Simulation summary

Q: What does r²SCAN shifted to the HSE06 gap give for Ra2AmSnO6 (Fm-3m)?
A: The direct-transition absorption coefficient α(589 nm) is 0.00 per μm and the ideal solar cell efficiency for a 0.5 μm thick absorber with direct absorption only is 8.6 %.

Q: What does r²SCAN shifted to the HSE06 gap + SOC give for BaCaAgBi (F-43m)?
A: The direct-transition absorption coefficient α(589 nm) is 48 per μm and the ideal solar cell efficiency for a 0.5 μm thick absorber with direct absorption only is 0.3 %.

Task: estimate the r²SCAN+rVV10 shifted to the HSE06 gap result for Tl2AgIrCl6 (Fm-3m, #225).
Answer: direct-transition absorption coefficient α(589 nm) 0.00 per μm and ideal solar cell efficiency for a 0.5 μm thick absorber with direct absorption only 2.9 %

Q: What does r²SCAN+rVV10 shifted to the HSE06 gap give for Fr2TlSbI6 (Fm-3m, #225)?
A: The direct-transition absorption coefficient α(589 nm) is 24 per μm and the ideal solar cell efficiency for a 0.5 μm thick absorber with direct absorption only is 29.6 %.

Task: estimate the r²SCAN+rVV10 shifted to the HSE06 gap result for KBaHgBi (F-43m, #216).
Answer: direct-transition absorption coefficient α(589 nm) 90 per μm and ideal solar cell efficiency for a 0.5 μm thick absorber with direct absorption only 24.1 %

Task: estimate the r²SCAN shifted to the HSE06 gap result for CrPSe (P2_13, #198).
Answer: direct-transition absorption coefficient α(589 nm) 1.2 per μm and ideal solar cell efficiency for a 0.5 μm thick absorber with direct absorption only 17.4 %

Task: estimate the r²SCAN shifted to the HSE06 gap result for Ba3Pu4O12 (Im-3).
Answer: direct-transition absorption coefficient α(589 nm) 0.00 per μm and ideal solar cell efficiency for a 0.5 μm thick absorber with direct absorption only 8.7 %

Q: What does r²SCAN shifted to the HSE06 gap give for Na3As (Fm-3m, #225)?
A: The direct-transition absorption coefficient α(589 nm) is 8.1 per μm and the ideal solar cell efficiency for a 0.5 μm thick absorber with direct absorption only is 27.0 %.